DFT results

Task: estimate the r2SCAN+D3(BJ) result for Hf2Ti2Se5Te3 in Pm.
Answer: enthalpy of formation -1.21 eV atom⁻¹

Q: What does HSE give for SrNiSiN in P4/nmm (remark: doubtful: it includes the strain energy of another functional's geometry)?
A: The enthalpy of formation is -0.79 eV atom⁻¹.

Task: estimate the SevenNet-l3i5+D3(BJ) (machine-learned potential) result for Na2PtC6N6 in P-31m.
Answer: enthalpy of formation 0.00 eV atom⁻¹

Task: estimate the r2SCAN+SOC result for Pd2Cu3Ga8 in Cmmm (remark: doubtful: it includes the strain energy of another functional's geometry).
Answer: enthalpy of formation -0.23 eV atom⁻¹

Q: What does HSE give for MnNiP in P4/nmm (remark: doubtful: it includes the strain energy of another functional's geometry)?
A: The enthalpy of formation is -0.56 eV atom⁻¹.

Q: What does RPA@r2SCAN give for ordered Mo0.75W0.25Pt in Fmm2?
A: The enthalpy of formation is -0.35 eV atom⁻¹.

Task: estimate the MACE-MPA-0 (machine-learned potential) result for Mg3RhAg2 in P-3m1.
Answer: enthalpy of formation -0.34 eV atom⁻¹

Task: estimate the r2SCAN-L result for RhSn4 in Ccce (remark: doubtful: it includes the strain energy of another functional's geometry).
Answer: enthalpy of formation -0.18 eV atom⁻¹

Q: What does r²SCAN give for TaTi2Si3 in P2/m?
A: The enthalpy of formation is -0.43 eV atom⁻¹.

Task: estimate the GGA-PBEsol result for CsTl2NbTe2Se2 in Fmm2.
Answer: enthalpy of formation -0.59 eV atom⁻¹

Q: What does PET-OMat-S (machine-learned potential) give for Zr3Ga7 in C2/m?
A: The enthalpy of formation is -0.51 eV atom⁻¹.

Q: What does r²SCAN give for Ti5Pd3 in P4/mmm?
A: The enthalpy of formation is -0.47 eV atom⁻¹.

Q: What does optB88-vdW give for a sheet of Sn3GeS4Se4 in Pm (1 layer) (remark: doubtful: it includes the strain energy of another functional's geometry)?
A: The enthalpy of formation is -0.21 eV atom⁻¹.

Q: What does r²SCAN give for CaMg5ZnCu in Imm2?
A: The enthalpy of formation is -0.07 eV atom⁻¹.

Q: What does GAM give for Ga2AlN2P in Imm2 (remark: doubtful: it includes the strain energy of another functional's geometry)?
A: The enthalpy of formation is -0.12 eV atom⁻¹.

Q: What does GGA-PBEsol give for Ti2Co2Al in P4/mbm?
A: The enthalpy of formation is -0.45 eV atom⁻¹.